First-principles data

Compound & System & Theory & Remark & Binding energy (positive if bound) relative to a free H atom and a free OH radical (charge +2 before and after) [eV] & Binding energy (positive if bound) relative to a free H atom and a free OH radical (charge +1 before and after) [eV] & Binding energy (positive if bound) relative to a free H atom and a free OH radical (charge 0 before and after) [eV] & Binding energy (positive if bound) relative to a free H atom and a free OH radical (Fermi level at the VBM of Si0.75Ge0.25) [eV] & Binding energy (positive if bound) relative to a free H atom and a free OH radical (Fermi level at mid-gap of Si0.75Ge0.25) [eV] & Binding energy (positive if bound) relative to a free H atom and a free OH radical (Fermi level at the CBM of Si0.75Ge0.25) [eV] \\
\hline
regular Si-Si bond with added H and OH near the interface of SiO2 on Si0.75Ge0.25(001) strained to Si & distance from interface 1 into the Si$_{0.75}$Ge$_{0.25}$: 1.6 Å & r2SCAN & one site in one model; a lower structure may be missing; its depth differs with its charge; not checked against measurements & 6.36 & 6.16 & 5.60 & 5.60 & 5.60 & 5.60 \\